DFT results

When a disordered solid solution of ScₓV₁₋ₓN (x = 0.5) (Fm-3m) is calculated with r2SCAN meta-GGA, the volume is 10.1 Å³/atom.
We ran r2SCAN+rVV10 on the (110) surface of Cd4TeSeS2 (I-42m) (ending in Cd2TeSe over Cd, from the bulk band edges) and found that its ionization energy is 6.03 eV.
When an antimony-on-indium antisite in cubic AlIn₃Sb₄ (P-43m) (at the chemical potential limit most favorable to the defect) is calculated with r2SCAN+rVV10 with HSE06 band edges (remark: further charges may be stable), the formation energy with Fermi level at valence band top (charge +2) is 0.57 eV, the formation energy with Fermi level at valence band top (charge +1) is 0.87 eV and the formation energy with Fermi level at valence band top (charge 0) is 1.52 eV.
We ran r2SCAN with HSE06 band edges on a manganese-on-zinc substitution in monoclinic AgO₄PZn (P2₁) (Wyckoff position 2a (0.06, 0.69, 0.67)) (remark: further charges may be stable) and found that its transition level above valence band (+1/0) is 1.16 eV and its transition level below conduction band (+1/0) is 2.74 eV.
When the (10-12) surface of Rb2TiSi3O9 (P63/m) (ending in O (out of SiO) over O (out of RbO), O, Rb (out of RbO), O, Si, Si (out of SiO) and Rb) is calculated with r2SCAN meta-GGA, the filled surface states above valence top is 1.80 eV, the empty surface states below conduction bottom is 0.38 eV and the tensile surface stress averaged over directions is 0.4 N/m.
When a lithium-on-magnesium substitution in dolomite C₂CaMgO₆ is calculated with HSE06 hybrid DFT (remark: further charges may be stable), the transition level above valence band (0/-1) is 0.76 eV and the transition level below conduction band (0/-1) is 6.45 eV.
We ran r2SCAN meta-GGA on a dilute Sn solute in L12 Mn3Ir (Pm-3m) (remark: it replaces Ir) and found that its heat of solution at saturation is 0.42 eV and its change of volume is 7.9 Å³ per solute atom.
We ran r2SCAN meta-GGA on rhombohedral Ba₄BiO₆(11-20) surface (R-3c) (top layer a half-occupied layer of Ba₂Bi₂, then 2 O) and found that its surface energy is 0.47 J/m2.